Calculated properties

At the r²SCAN level, TaAs (I41md) shows a cell volume per atom of 17.4 Å3/atom. According to vdW-DF3-opt2, PtGa (Pm3̄m) has a cell volume per atom of 15.0 Å3/atom. At the HSE06 level, AgSn4 (Ccce) shows a lowest optical phonon frequency at Γ (imaginary shown as negative) of 22.85 cm⁻¹. At the mBEEF level, CuAlSiO₄ (Imma) shows an E_form of -2.27 eV/atom.